Simulation summary

PBEsol gives HP2-SiS₂ an electron band mass of 0.85 m_e.
PBEsol+U gives layered LiCrO₂ in R3̄m, No. 166 (remark: not the ground state) an electron band mass of 1.41 m_e.
r2SCAN gives BaGa2HfO6 in P4/mmm an electron band mass of 0.61 m_e.
WC gives CdZn₅S₆ in R3, No. 146 (+4.5% axial strain along [112̄0] at fixed cross-section) an electron band mass of 0.15 m_e.
r2SCAN+D4 predicts that C₆H₈B₂O₄ in P1̄, No. 2 ((010) plane strained biaxially by +2.4%, remaining dimensions unchanged) has an electron band mass of 1.79 m_e.
HSE06 gives CsPbInBr₅Cl in P1, No. 1 an electron band mass of 0.88 m_e.
r2SCAN gives Zn₂B₂SiO₇ in P4̄2₁m, No. 113 an electron band mass of 0.42 m_e.
optPBE-vdW gives Na₂PtS₂ in Immm, No. 71 (+0.8% axial strain in the [010] direction) (remark: doubtful) an electron band mass of 0.42 m_e.
MS0 gives La₃LuSc₂O₉ in P3m1, No. 156 ((0001) biaxial strain, ε = -3%) an electron band mass of 1.67 m_e.
r2SCAN+D3(BJ) predicts that C2H5N3S3 in Cc has an electron band mass of 4.71 m_e.
PBEsol gives Mg₂CdZnS₄ in Cm, No. 8 an electron band mass of 0.19 m_e.
LDA predicts that C5H10N10O2 in P-1 (remark: doubtful) has an electron band mass of 6.37 m_e.
PBEsol gives SnO₂ in I4/m, No. 87 (under +2.25% shear between [100] and [001]) an electron band mass of 0.30 m_e. In experiments on unstrained SnO2 (P42/mnm), the electron mass is 0.3 m_e (density-of-states).
HSE06 predicts that Li3PSe4 in Pmn21 (-2.4% biaxial strain in the (010) plane, other dimensions held) (remark: doubtful) has an electron band mass of 0.60 m_e.
PBEsol predicts that SnSe in I4/m, No. 87 ((001) biaxial strain, ε = +1.6%) has an electron band mass of 0.45 m_e.
SCAN gives Ga₅Al₃TeSe₇ in P3m1, No. 156 ((0001) biaxial strain, ε = -0.75%) an electron band mass of 0.56 m_e.